Calculated properties

According to r2SCAN+rVV10, Au3TaSe4 (P-43m) has a theoretical density of 8.31 g/cm^3, an energy relative to the most stable decomposition products of 112 meV per atom and a crystal binding energy relative to isolated atoms of 4.11 eV per atom.

At the r2SCAN level, monoclinic Cs₂I₆SnSr (P2₁/c) shows a formation enthalpy of -1.48 eV per atom.